formula	space group	system	functional	density of states within about 0.4 eV of the Fermi level [states/eV per atom]
Ba2Ir2SnSi	P4mm	neutral Ir vacancy, 24-atom cell	vdW-DF-C09	0.590